First-principles data

According to WC, the (110) face of Ru2TaMg (Fm-3m) (8.8 Å thin film) has a work function of 4.53 eV. According to HISS, the (111) face of WNb (Fd-3m) (14.8 Å thin film) has a work function of 3.60 eV. According to PBEsol, the (100) face of Ni6Pd2Fe (C2/m) (10.2 Å thin film) has a work function of 4.66 eV. According to r2SCAN, the (0001) surface of La3Y2 (R-3m) (14.6 Å film) has a work function of 3.12 eV. At the PBEsol level, a (100)-oriented film of Pt2MnZr (thickness of about 8 Å, with substitution of the outermost Mn by Fe) shows a work function of 4.28 eV. According to r2SCAN, the (001) face of TiSi2-type TiGe2 (10.9 Å thin film) has a work function of 4.17 eV. At the PBEsol level, the (110) face of NiRuY2 (P4/mmm) (11.9 Å thin film) shows a work function of 3.54 eV. At the SCAN+rVV10 level, the (001) surface of SrMg4Ag2 (P42/mnm) (11.4 Å film) shows a work function of 3.62 eV.